Simulation summary

Cs5AuI4 (space group I4/mmm) | DFT (r2SCAN) | electron effective mass: 0.59 m0
BaSrAuO2I (space group C2/m) | DFT (r2SCAN) (remark: doubtful) | electron effective mass: 0.66 m0
PbTl₂I₃Cl (space group Cm) | hybrid DFT (HSE06) | electron effective mass: 0.50 m0
Lu3Y2GaN6 (space group P-6m2) | SCAN (remark: doubtful) | electron effective mass: 0.35 m0
Mg3Zn3S4Se2 (space group P4mm) | BEEF-vdW | electron effective mass: 0.28 m0
Zn₂RbBO₃Cl₂ (space group R32) | DFT (PBEsol) | electron effective mass: 0.48 m0
Tl2SnPbSe3 (space group Cm) | DFT (r2SCAN) | electron effective mass: 0.18 m0
Cd₃MgSeTe₃ (space group P3m1) | DFT (PBEsol) | electron effective mass: 0.09 m0
RuLuNaH₆ (space group F4̄3m) | hybrid DFT (HSE06) | electron effective mass: 0.66 m0
ScBa₂AsO₆ (space group Fm3̄m) | MS2 | electron effective mass: 0.58 m0
AlGa₄P₄As (space group I4̄m2) | SCAN+rVV10 | electron effective mass: 0.35 m0
Zn₄BeS₃Se₂ (space group R3m) | PBEsol+D3(BJ) | electron effective mass: 0.17 m0